Calculated properties

crystal	space group	method	result
Tl2FeSnCl6	No. 2	r2SCAN+U+rVV10	per-atom electron population of the occupied Tl(6s) states 2.0; barycentre of the filled part of the Tl 6s band referenced to the valence band edge Ev -3.90 eV; per-atom electron population of the occupied Tl(6p) states 0.7; per-atom electron population of the occupied Fe(3d) states 6.2; barycentre of the filled part of the Fe 3d band referenced to the valence band edge Ev -3.81 eV; per-atom electron population of the occupied Sn(5s) states 1.9
Ba4HfNb9O18	No. 123	DFT-r2SCAN	per-atom electron population of the occupied O(2p) states 4.9; centroid of the occupied O 2p PDOS (EF = 0) -5.54 eV